compound & symmetry & system & functional & result & measured \\
\hline
Sn$_{2}$Pb$_{3}$Si$_{3}$ & Amm2, No. 38 & - & revTPSS & D(E) averaged from about 0.2 eV below to about 0.2 eV above E$_{F}$ 0.155 states/eV per atom & - \\
FeI$_{4}$ & I-42m, No. 121 & - & DFT-LDA & D(E) averaged from about 0.2 eV below to about 0.2 eV above E$_{F}$ 0.791 states/eV per atom; near-E$_{F}$ spin polarization 84.68 %; largest local spin magnetic moment μ$_{spin}$ 3.380 Bohr magnetons & - \\
Ba$_{2}$Cd$_{4}$InSi$_{3}$ & P-4m2, No. 115 & - & HSE06 hybrid DFT & D(E) averaged from about 0.2 eV below to about 0.2 eV above E$_{F}$ 0.245 states/eV per atom & - \\
Cr3Si-type Nb$_{3}$Si & - & +1.2% biaxial strain parallel to (111) & DFT (PBEsol) & D(E) averaged from about 0.2 eV below to about 0.2 eV above E$_{F}$ 1.320 states/eV per atom; elastic strain energy 3.975 meV per atom; average of the two in-plane principal stresses (tension taken as positive) 3.329 GPa & - \\
Ag$_{7}$Cu & P4/mmm, No. 123 & +1% biaxial strain parallel to (110) & mBEEF & D(E) averaged from about 0.2 eV below to about 0.2 eV above E$_{F}$ 0.270 states/eV per atom & - \\
Nb$_{4}$Cr & I4/m, No. 87 & - & r2SCAN meta-GGA & D(E) averaged from about 0.2 eV below to about 0.2 eV above E$_{F}$ 1.219 states/eV per atom & - \\
TiNiGe$_{4}$ & F222, No. 22 & - & MS1 & D(E) averaged from about 0.2 eV below to about 0.2 eV above E$_{F}$ 0.510 states/eV per atom & - \\
CoPd & R-3m, No. 166 & at 3 GPa & DFT-LDA & D(E) averaged from about 0.2 eV below to about 0.2 eV above E$_{F}$ 1.087 states/eV per atom; mean Fermi speed 3.590 10⁵ m/s; near-E$_{F}$ spin polarization -72.47 %; largest local spin magnetic moment μ$_{spin}$ 1.836 Bohr magnetons; magnetocrystalline anisotropy energy (MAE, easy axis positive) 0.133 meV per atom; magnetocrystalline anisotropy constant K (K > 0 for an easy axis) 1.697 MJ/m³ & CoPd (phase not stated) at ambient pressure: ordered moment 1.97 μB (for Co, neutron diffraction) \\
Sc$_{5}$Ag$_{4}$Zn & P4/mmm, No. 123 & uniaxial [110] strain of -1.5% & DFT-LDA & D(E) averaged from about 0.2 eV below to about 0.2 eV above E$_{F}$ 0.924 states/eV per atom & - \\
Cs$_{2}$ZnCl$_{3}$F$_{2}$ & Amm2, No. 38 & uniaxial [010] strain of -0.5% & DFT (PBEsol) & D(E) averaged from about 0.2 eV below to about 0.2 eV above E$_{F}$ 0.879 states/eV per atom; elastic strain energy 0.050 meV per atom; uniaxial stress (tension positive) -0.071 GPa & - \\
CoNiAgCu & Pmm2, No. 25 & uniaxial [001] strain of +0.5% & DFT (PBEsol) & D(E) averaged from about 0.2 eV below to about 0.2 eV above E$_{F}$ 1.141 states/eV per atom; mean Fermi speed 2.410 10⁵ m/s; near-E$_{F}$ spin polarization -65.14 %; largest local spin magnetic moment μ$_{spin}$ 1.657 Bohr magnetons; orbital moment of the most magnetic element 0.120 Bohr magnetons; elastic strain energy 0.135 meV per atom & - \\
HgHF & P4/nmm, No. 129 & - & PBEsol+D3 & D(E) averaged from about 0.2 eV below to about 0.2 eV above E$_{F}$ 0.166 states/eV per atom & - \\
ScPt5P & P4/mmm & - & WC & D(E) averaged from about 0.2 eV below to about 0.2 eV above E$_{F}$ 0.213 states/eV per atom & - \\
ErPdAs & F-43m, No. 216 & in the ErPdSb lattice & HSE06 hybrid DFT & D(E) averaged from about 0.2 eV below to about 0.2 eV above E$_{F}$ 0.009 states/eV per atom; largest local spin magnetic moment μ$_{spin}$ 2.985 Bohr magnetons & - \\
AuRh$_{7}$ & Fm-3m, No. 225 & - & LDA+SOC & D(E) averaged from about 0.2 eV below to about 0.2 eV above E$_{F}$ 1.614 states/eV per atom & - \\
VZnCd$_{2}$Ga$_{3}$ & C2/m, No. 12 & - & DFT (PBEsol) & D(E) averaged from about 0.2 eV below to about 0.2 eV above E$_{F}$ 0.321 states/eV per atom & - \\